First-principles data

nitrided SiO2 film on the Si(001) substrate, Si atom (bonded to 1 O at 1.69 Å, 1 N at 1.75 Å and 2 Si at 2.33 to 2.36 Å; bonded to the added O; 1.2 Å into the Si from the interface) at a regular Si-Si bond with added H and OH (charge 0; 1.0 Å into the Si from the interface) in a stack by PBEsol ΔSCF on HSE06 geometries (remark: atoms' shifts narrowly missed their lab check; one small model of the interface; the frozen core made Si's shifts 12% too large in test molecules) => Si 2p core-level shift (CLS) referenced to the same atom in the defect-free cell 0.63 eV, initial-state contribution to the Si 2p core-level shift relative to the same atom without the defect 0.30 eV, final-state contribution to the Si 2p core-level shift relative to the same atom without the defect 0.33 eV
α-cristobalite SiO2(101) surface with a single-silanol density of 4.9 nm⁻², reaction O-Fe(C5H5)* + HCOOH → O-Fe(O2CH)* + CpH (co-reactant's ligand exchange; following O-H* + FeCp2 → O-Fe(C5H5)* + CpH; the grafted Fe is bonded to one O and one OH of the surface), slab model with a 1.63 nm² lateral cell by transition-state theory on r2SCAN+rVV10 (remark: this method missed its lab check on barriers; the products lie above the transition state) => log10 k (s⁻¹) for barrier crossing from the adsorbed state, 100 °C 9.0, log10 k (s⁻¹) for barrier crossing from the adsorbed state, 200 °C 9.8, log10 k (s⁻¹) for barrier crossing from the adsorbed state, 300 °C 10.3, log10 k (s⁻¹) for barrier crossing from the adsorbed state, 400 °C 10.7
AlCTa2 (P63/mmc, hexagonal), gold at the aluminum position by PBEsol on r2SCAN geometries (remark: not checked against measurements) => heat of solution of gold (references: bulk Au and bulk Al) 0.32 eV
silicon-I, defect pair of boron at a substitutional site and sulfur at a substitutional site, energetically preferred configuration in each charge state by DD-r2SCAN => defect relaxation volume for q = 0 -12.4 Å^3, slope of the defect formation energy versus biaxial strain in the (001) plane (tensile positive) for charge state 0 97 meV/%, minimum ∂E_form/∂ε over orientations, uniaxial tension along [110] with lateral relaxation, charge state 0 -4 meV/%, rate of change of the formation energy with uniaxial-stress tensile strain along [110], q = 0, highest value over orientations 94 meV/%